Formula  Symmetry  Method  Result
Ca3Ni4Al7  C2/m  DFT (r2SCAN)  stiffness matrix element C46 3.0 GPa
MgNiF₄  Cmmm, No. 65  r2SCAN+U  stiffness matrix element C44 53.6 GPa; stiffness matrix element C55 47.3 GPa; stiffness matrix element C66 19.1 GPa
SrCa₂Ga₂Si₂  Immm, No. 71  DFT (r2SCAN)  stiffness matrix element C44 36.2 GPa; stiffness matrix element C55 42.6 GPa; stiffness matrix element C66 41.7 GPa
MnCoGe  Ima2, No. 46  DFT (r2SCAN)  stiffness matrix element C11 199 GPa; stiffness matrix element C12 119 GPa; stiffness matrix element C13 120 GPa; stiffness matrix element C22 234 GPa; stiffness matrix element C23 86.7 GPa; stiffness matrix element C33 245 GPa